DFT results

At the PBE+D3(BJ) level, an As dopant on a S site (next to 1 Pt and 2 Sn) in monoclinic SnPtS4 [P2/m] (-2.25% biaxial strain in the (001) plane ({10-10} of the parent hexagonal lattice), 12.5% As doping) shows a lattice constant a of 5.181 Å, a lattice constant b of 3.547 Å, a lattice constant c of 6.419 Å, a mean distance from the doped site to its 3 nearest neighbours of 2.646 Å and a change in volume per atom of 1.628 %.
At the PBEsol level, Cd substituting for In (site 1 of 2) in In2Ga2AlAs5 [Cm] (1 in 6) shows a lattice constant a of 7.121 Å, a lattice constant b of 4.120 Å, a lattice constant c of 17.09 Å, a mean distance from the doped site to its 4 nearest neighbours of 2.567 Å and a change in volume per atom of -0.672 %.